Relaxed structures from a DFT study of Ir on Si's site at the Lomer edge dislocation in Si (Fd-3m)

They can include metastable forms and reference structures, such as a clean host or a free molecule. Learned potentials proposed many of the starting structures, and made any amorphous part.

The defect in the dipole's cell (IrSi559, charge -1), relaxed in r2SCAN:
560
Lattice="19.118 -19.3038 -1.9265 19.1181 19.3038 1.9234 0 0 15.3992" pbc="T T T"
Si 19.195 -17.246 -0.001
Si 21.213 -15.863 -0.001
Si 17.384 -15.84 -0.002
Si 15.894 -11.675 -0.001
Si 19.628 -11.734 -0.001
Si 23.468 -11.727 -0.002
Si 12.123 -11.558 -0.001
Si 25.448 -10.362 -0.002
Si 14.046 -10.293 -0.001
Si 17.783 -10.312 -0.001
Si 21.551 -10.338 -0.002
Si 8.273 -6.473 0
Si 12.115 -6.472 0
Si 15.829 -6.305 0
Si 19.539 -6.178 -0.001
Si 23.405 -6.149 -0.002
Si 27.359 -6.026 -0.002
Si 31.282 -6.042 -0.002
Si 10.194 -5.238 0
Si 6.491 -5.023 0
Si 13.898 -5.022 0
Si 17.58 -4.809 -0.001
Si 21.403 -4.786 -0.001
Si 25.299 -4.724 -0.002
Si 33.341 -4.739 -0.001
Si 29.334 -4.577 -0.002
Si 9.002 -1.244 0
Si 11.384 -1.244 0
Si 5.41 -0.764 0
Si 14.974 -0.761 -0.001
Si 1.54 -0.707 0
Si 18.846 -0.689 -0.001
Si 26.719 -0.674 -0.002
Si 35.904 -0.665 -0.002
Si 22.809 -0.503 -0.002
Si 31.96 -0.547 -0.002
Si 24.022 2.066 1.736
Si 18.847 -18.59 1.924
Si 17.576 -14.483 1.923
Si 21.392 -14.491 1.923
Si 19.528 -13.102 1.923
Si 23.393 -13.13 1.923
Si 15.823 -12.988 1.925
Si 10.192 -9.014 1.926
Si 14.049 -9.008 1.924
Si 17.787 -8.974 1.924
Si 21.554 -8.945 1.922
Si 25.45 -8.925 1.923
Si 29.313 -8.924 1.924
Si 8.261 -7.748 1.925
Si 12.124 -7.748 1.926
Si 15.893 -7.619 1.924
Si 23.471 -7.557 1.921
Si 19.631 -7.549 1.922
Si 27.379 -7.476 1.922
Si 10.194 -3.992 1.925
Si 6.583 -3.722 1.925
Si 13.806 -3.72 1.925
Si 17.396 -3.45 1.922
Si 21.243 -3.388 1.903
Si 25.193 -3.322 1.921
Si 33.471 -3.341 1.924
Si 29.351 -3.141 1.946
Si 8.505 -2.477 1.925
Si 11.883 -2.477 1.925
Si 4.987 -2.098 1.926
Si 15.403 -2.096 1.924
Si 19.203 -2.038 1.917
Si 23.101 -1.964 1.893
Si 35.573 -2.02 1.923
Si 27.142 -1.939 1.925
Si 31.578 -1.901 1.925
Si 7.936 1.898 1.925
Si 12.442 1.898 1.925
Si 3.935 2.025 1.925
Si 16.439 2.029 1.924
Si 20.29 2.078 1.917
Si 34.515 2.101 1.921
Si 27.603 2.45 1.892
Si 30.995 2.482 1.919
Si 10.189 3.113 1.925
Si 6.041 3.346 1.925
Si 14.335 3.346 1.925
Si 18.275 3.447 1.927
Si 22.099 3.486 1.921
Si 25.658 3.672 1.886
Si 32.918 3.725 1.924
Si 29.286 3.976 1.915
Si 8.255 7.489 1.925
Si 12.128 7.486 1.925
Si 16.033 7.573 1.926
Si 19.87 7.571 1.927
Si 23.61 7.621 1.922
Si 27.377 7.743 1.924
Si 10.193 8.93 1.925
Si 14.056 8.936 1.925
Si 17.95 8.963 1.927
Si 21.721 8.985 1.925
Si 25.454 9.008 1.924
Si 29.308 9.009 1.925
Si 23.681 12.993 1.924
Si 16.113 13.138 1.925
Si 19.977 13.109 1.925
Si 18.114 14.499 1.925
Si 21.929 14.488 1.924
Si 19.196 -17.246 3.849
Si 21.213 -15.863 3.848
Si 17.386 -15.839 3.849
Si 15.893 -11.675 3.85
Si 19.627 -11.734 3.848
Si 23.468 -11.726 3.848
Si 12.121 -11.562 3.847
Si 25.448 -10.361 3.848
Si 14.044 -10.295 3.848
Si 17.783 -10.312 3.849
Si 21.55 -10.337 3.847
Si 15.829 -6.305 3.849
Si 19.544 -6.171 3.84
Si 23.402 -6.152 3.845
Si 27.357 -6.031 3.849
Si 10.194 -5.238 3.85
Si 17.581 -4.808 3.846
Si 21.409 -4.773 3.833
Si 25.295 -4.729 3.841
Si 33.34 -4.739 3.85
Si 9.002 -1.243 3.849
Si 11.384 -1.243 3.85
Si 14.977 -0.761 3.848
Si 18.852 -0.699 3.845
Si 22.729 -0.653 3.837
Si 35.901 -0.663 3.847
Si 26.664 -0.552 3.811
Si 31.958 -0.541 3.846
Si 7.544 0.547 3.85
Si 12.84 0.547 3.849
Si 16.783 0.673 3.847
Si 20.659 0.725 3.836
Si 24.526 0.785 3.752
Si 34.092 0.769 3.847
Si 28.111 1.244 3.835
Si 30.495 1.246 3.842
Si 10.19 4.575 3.85
Si 6.167 4.745 3.85
Si 21.911 4.825 3.849
Si 25.59 4.987 3.821
Si 33.014 5.027 3.848
Si 29.302 5.227 3.838
Si 8.229 6.04 3.85
Si 23.677 6.301 3.842
Si 27.372 6.448 3.835
Si 31.222 6.466 3.844
Si 21.723 10.32 3.849
Si 25.456 10.292 3.849
Si 23.613 11.681 3.849
Si 22.119 15.844 3.849
Si 18.295 15.87 3.85
Si 20.311 17.252 3.849
Si 8.274 -6.474 3.851
Si 12.114 -6.474 3.852
Si 31.286 -6.048 3.858
Si 6.491 -5.023 3.85
Si 13.898 -5.023 3.85
Si 29.336 -4.592 3.859
Si 5.409 -0.764 3.85
Si 1.538 -0.707 3.85
Si 3.602 0.67 3.85
Si 14.213 4.743 3.85
Si 18.103 4.814 3.851
Si 12.152 6.038 3.85
Si 16.104 6.172 3.852
Si 19.965 6.205 3.853
Si 14.059 10.369 3.851
Si 17.953 10.351 3.852
Si 16.037 11.737 3.852
Si 19.879 11.742 3.85
Si 12.136 11.818 3.852
Si 24.104 2.09 5.736
Si 18.847 -18.59 5.774
Si 17.577 -14.482 5.774
Si 21.393 -14.491 5.773
Si 19.529 -13.101 5.773
Si 23.394 -13.13 5.773
Si 15.823 -12.988 5.775
Si 10.186 -9.026 5.774
Si 14.048 -9.01 5.774
Si 17.788 -8.971 5.771
Si 21.552 -8.945 5.772
Si 25.448 -8.925 5.773
Si 29.312 -8.924 5.775
Si 8.261 -7.751 5.775
Si 12.118 -7.755 5.774
Si 15.891 -7.619 5.773
Si 23.469 -7.556 5.771
Si 19.633 -7.544 5.768
Si 27.377 -7.477 5.773
Si 10.193 -3.991 5.775
Si 6.583 -3.721 5.775
Si 13.806 -3.72 5.774
Si 17.393 -3.452 5.772
Si 21.223 -3.42 5.769
Si 25.165 -3.333 5.768
Si 33.461 -3.338 5.773
Si 29.313 -3.109 5.769
Si 8.505 -2.476 5.774
Si 11.882 -2.477 5.775
Si 4.986 -2.097 5.775
Si 15.402 -2.095 5.773
Si 19.201 -2.043 5.77
Si 23.063 -2.002 5.766
Si 35.568 -2.017 5.772
Si 27.052 -1.88 5.759
Si 31.565 -1.892 5.772
Si 7.937 1.898 5.775
Si 12.447 1.897 5.774
Si 3.936 2.025 5.775
Si 16.45 2.024 5.774
Si 20.31 2.057 5.769
Si 34.517 2.102 5.772
Si 27.617 2.473 5.765
Si 30.996 2.477 5.77
Si 10.191 3.113 5.775
Si 6.041 3.346 5.774
Si 14.342 3.344 5.774
Si 18.291 3.44 5.773
Si 22.121 3.462 5.766
Si 25.694 3.717 5.766
Si 32.918 3.724 5.772
Si 29.305 3.99 5.77
Si 8.255 7.489 5.775
Si 12.129 7.486 5.775
Si 16.035 7.572 5.777
Si 19.874 7.566 5.778
Si 23.613 7.615 5.769
Si 27.37 7.727 5.764
Si 10.193 8.93 5.775
Si 14.057 8.935 5.777
Si 17.952 8.96 5.778
Si 21.724 8.98 5.772
Si 25.455 9.004 5.772
Si 29.302 8.999 5.769
Si 23.682 12.993 5.774
Si 16.112 13.14 5.776
Si 19.977 13.109 5.775
Si 18.114 14.499 5.775
Si 21.929 14.488 5.775
Si 19.196 -17.246 7.699
Si 21.213 -15.863 7.698
Si 17.386 -15.839 7.699
Si 15.896 -11.672 7.699
Si 19.627 -11.733 7.699
Si 23.467 -11.726 7.698
Si 12.121 -11.561 7.702
Si 25.446 -10.361 7.698
Si 14.045 -10.294 7.7
Si 17.786 -10.306 7.698
Si 21.55 -10.336 7.698
Si 8.273 -6.474 7.699
Si 12.113 -6.474 7.697
Si 15.828 -6.305 7.698
Si 19.536 -6.182 7.698
Si 23.399 -6.155 7.698
Si 27.35 -6.027 7.698
Si 31.274 -6.033 7.698
Si 10.193 -5.238 7.699
Si 6.49 -5.023 7.699
Si 13.896 -5.023 7.698
Si 17.579 -4.809 7.698
Si 21.399 -4.791 7.698
Si 25.289 -4.726 7.698
Si 33.336 -4.736 7.698
Si 29.313 -4.565 7.698
Si 9.003 -1.243 7.699
Si 11.385 -1.243 7.7
Si 5.409 -0.764 7.7
Si 14.978 -0.762 7.699
Si 1.538 -0.707 7.7
Si 18.852 -0.704 7.699
Si 22.725 -0.661 7.698
Si 35.9 -0.663 7.697
Si 26.661 -0.544 7.698
Si 31.956 -0.542 7.698
Si 7.544 0.547 7.7
Si 12.841 0.546 7.699
Si 3.602 0.67 7.7
Si 16.785 0.672 7.699
Si 20.66 0.718 7.698
Si 24.528 0.774 7.698
Si 34.092 0.769 7.697
Si 28.114 1.248 7.698
Si 30.498 1.248 7.698
Si 10.191 4.575 7.7
Si 6.167 4.745 7.699
Si 14.217 4.741 7.699
Si 18.112 4.807 7.699
Si 21.931 4.81 7.699
Si 25.601 5.013 7.698
Si 33.014 5.025 7.698
Si 29.307 5.232 7.698
Si 8.229 6.04 7.699
Si 12.155 6.037 7.699
Si 16.111 6.167 7.699
Si 19.978 6.193 7.699
Si 23.679 6.307 7.698
Si 27.384 6.463 7.698
Si 31.227 6.47 7.698
Si 21.726 10.316 7.699
Si 25.457 10.288 7.698
Si 14.06 10.367 7.704
Si 17.953 10.352 7.7
Si 16.037 11.737 7.7
Si 19.881 11.74 7.699
Si 23.614 11.678 7.698
Si 12.138 11.815 7.706
Si 22.117 15.845 7.699
Si 18.29 15.871 7.699
Si 20.308 17.253 7.699
Si 18.847 -18.59 9.624
Si 17.576 -14.482 9.624
Si 21.392 -14.491 9.623
Si 19.528 -13.102 9.623
Si 23.393 -13.13 9.623
Si 15.824 -12.987 9.622
Si 10.193 -9.014 9.623
Si 14.05 -9.007 9.624
Si 17.789 -8.971 9.626
Si 21.553 -8.945 9.624
Si 25.449 -8.925 9.623
Si 29.312 -8.924 9.621
Si 8.261 -7.748 9.624
Si 12.124 -7.747 9.623
Si 15.894 -7.618 9.624
Si 23.47 -7.556 9.625
Si 19.634 -7.544 9.628
Si 27.377 -7.477 9.622
Si 10.193 -3.992 9.624
Si 6.583 -3.721 9.624
Si 13.805 -3.721 9.623
Si 17.392 -3.453 9.624
Si 21.223 -3.42 9.627
Si 25.165 -3.333 9.627
Si 33.462 -3.338 9.623
Si 29.312 -3.109 9.626
Si 8.505 -2.477 9.624
Si 11.882 -2.478 9.624
Si 4.986 -2.098 9.625
Si 15.401 -2.096 9.624
Si 19.2 -2.044 9.627
Si 23.063 -2.002 9.63
Si 35.568 -2.018 9.622
Si 27.053 -1.88 9.637
Si 31.566 -1.892 9.624
Si 7.937 1.898 9.624
Si 12.447 1.897 9.624
Si 3.936 2.025 9.625
Si 16.451 2.024 9.624
Si 20.31 2.057 9.627
Si 34.517 2.102 9.623
Si 27.617 2.473 9.63
Si 30.996 2.477 9.627
Si 10.191 3.113 9.624
Si 6.041 3.346 9.624
Si 14.342 3.344 9.625
Si 18.292 3.439 9.625
Si 22.121 3.462 9.631
Si 25.694 3.717 9.63
Si 32.918 3.724 9.623
Si 29.305 3.989 9.626
Si 8.254 7.488 9.624
Si 12.129 7.484 9.624
Si 16.037 7.568 9.623
Si 19.875 7.566 9.62
Si 23.614 7.615 9.627
Si 27.37 7.727 9.632
Si 10.193 8.929 9.624
Si 14.061 8.929 9.623
Si 17.953 8.959 9.621
Si 21.725 8.98 9.625
Si 25.455 9.004 9.625
Si 29.302 9 9.627
Si 23.681 12.993 9.622
Si 16.109 13.141 9.624
Si 19.976 13.11 9.623
Si 18.112 14.499 9.623
Si 21.928 14.488 9.623
Si 24.105 2.09 9.661
Si 19.195 -17.246 11.548
Si 21.213 -15.863 11.548
Si 17.385 -15.84 11.549
Si 15.894 -11.675 11.549
Si 19.628 -11.733 11.548
Si 23.468 -11.726 11.548
Si 12.123 -11.558 11.55
Si 25.448 -10.361 11.548
Si 14.046 -10.293 11.549
Si 17.783 -10.311 11.549
Si 21.551 -10.337 11.548
Si 8.274 -6.473 11.549
Si 12.115 -6.472 11.549
Si 15.83 -6.304 11.549
Si 27.357 -6.031 11.546
Si 31.287 -6.049 11.537
Si 10.194 -5.238 11.549
Si 6.491 -5.023 11.549
Si 13.898 -5.022 11.549
Si 33.341 -4.74 11.546
Si 29.336 -4.593 11.537
Si 9.002 -1.243 11.549
Si 11.385 -1.244 11.549
Si 5.409 -0.764 11.55
Si 14.977 -0.762 11.549
Si 1.538 -0.707 11.55
Si 35.901 -0.664 11.547
Si 31.958 -0.541 11.549
Si 7.544 0.546 11.549
Si 12.84 0.547 11.549
Si 3.602 0.67 11.55
Si 34.092 0.768 11.547
Si 10.19 4.575 11.549
Si 6.166 4.745 11.549
Si 14.213 4.743 11.549
Si 18.103 4.813 11.548
Si 21.911 4.825 11.548
Si 33.015 5.028 11.547
Si 8.228 6.04 11.549
Si 12.152 6.037 11.549
Si 16.105 6.17 11.548
Si 19.966 6.204 11.545
Si 21.723 10.32 11.547
Si 25.456 10.292 11.548
Si 14.061 10.366 11.544
Si 17.953 10.351 11.546
Si 16.037 11.736 11.547
Si 19.879 11.742 11.548
Si 23.613 11.68 11.547
Si 12.138 11.814 11.543
Si 22.117 15.845 11.548
Si 18.291 15.87 11.549
Si 20.308 17.252 11.548
Si 19.544 -6.171 11.556
Si 23.402 -6.152 11.551
Si 17.581 -4.808 11.551
Si 21.409 -4.774 11.563
Si 25.296 -4.729 11.555
Si 18.852 -0.699 11.552
Si 22.729 -0.653 11.559
Si 26.664 -0.552 11.585
Si 16.783 0.673 11.551
Si 20.659 0.725 11.56
Si 24.527 0.785 11.644
Si 28.111 1.244 11.56
Si 30.495 1.246 11.554
Si 25.59 4.987 11.575
Si 29.303 5.227 11.558
Si 23.677 6.301 11.554
Si 27.373 6.448 11.561
Si 31.223 6.467 11.551
Si 29.352 -3.142 13.449
Si 18.848 -18.591 13.473
Si 17.576 -14.482 13.473
Si 21.392 -14.492 13.473
Si 19.529 -13.102 13.473
Si 23.393 -13.13 13.473
Si 15.823 -12.989 13.473
Si 10.191 -9.015 13.474
Si 14.049 -9.008 13.474
Si 17.787 -8.974 13.474
Si 21.554 -8.945 13.473
Si 25.45 -8.925 13.473
Si 29.313 -8.924 13.472
Si 8.261 -7.748 13.474
Si 12.123 -7.748 13.474
Si 15.893 -7.619 13.474
Si 23.471 -7.557 13.475
Si 19.631 -7.549 13.475
Si 27.379 -7.476 13.473
Si 10.194 -3.992 13.474
Si 6.583 -3.721 13.474
Si 13.807 -3.719 13.474
Si 17.396 -3.45 13.475
Si 21.243 -3.388 13.493
Si 25.193 -3.322 13.474
Si 33.472 -3.342 13.472
Si 8.505 -2.477 13.474
Si 11.883 -2.477 13.474
Si 4.987 -2.098 13.475
Si 15.403 -2.095 13.474
Si 19.203 -2.037 13.48
Si 23.101 -1.964 13.503
Si 35.573 -2.02 13.472
Si 27.142 -1.939 13.47
Si 31.578 -1.901 13.47
Si 7.936 1.898 13.474
Si 12.442 1.897 13.474
Si 3.935 2.025 13.474
Si 16.439 2.028 13.474
Si 20.29 2.077 13.48
Si 34.515 2.102 13.473
Si 27.604 2.449 13.503
Si 30.996 2.483 13.476
Si 10.188 3.113 13.474
Si 6.04 3.346 13.474
Si 14.335 3.345 13.474
Si 18.275 3.446 13.472
Si 22.1 3.486 13.476
Si 25.658 3.671 13.51
Si 32.918 3.726 13.471
Si 29.286 3.976 13.481
Si 8.255 7.489 13.474
Si 12.128 7.486 13.473
Si 16.033 7.572 13.473
Si 19.87 7.571 13.47
Si 23.61 7.621 13.475
Si 27.377 7.743 13.472
Si 10.193 8.93 13.473
Si 14.056 8.935 13.473
Si 17.95 8.963 13.472
Si 21.721 8.985 13.472
Si 25.454 9.008 13.472
Si 29.308 9.009 13.471
Si 23.681 12.993 13.473
Si 16.113 13.138 13.473
Si 19.977 13.109 13.473
Si 18.114 14.499 13.473
Si 21.929 14.488 13.473
Si 24.022 2.066 13.659
Si 7.544 0.546 15.399
Si 12.838 0.547 15.399
Si 3.603 0.67 15.4
Si 16.777 0.676 15.399
Si 20.654 0.732 15.398
Ir 24.699 0.707 15.398
Si 34.092 0.764 15.397
Si 28.116 1.174 15.398
Si 30.505 1.245 15.398
Si 10.189 4.575 15.399
Si 6.167 4.745 15.399
Si 14.211 4.744 15.399
Si 18.101 4.816 15.399
Si 21.898 4.838 15.398
Si 25.605 5.025 15.398
Si 33.014 5.026 15.397
Si 29.305 5.234 15.397
Si 8.228 6.04 15.399
Si 12.151 6.039 15.399
Si 16.103 6.172 15.399
Si 19.959 6.214 15.398
Si 23.672 6.308 15.398
Si 27.386 6.472 15.398
Si 31.226 6.469 15.397
Si 21.723 10.32 15.398
Si 25.456 10.292 15.398
Si 14.059 10.369 15.398
Si 17.953 10.35 15.399
Si 16.037 11.737 15.399
Si 19.879 11.742 15.398
Si 23.613 11.68 15.398
Si 12.136 11.818 15.397
Si 22.119 15.844 15.398
Si 18.295 15.869 15.399
Si 20.31 17.252 15.398
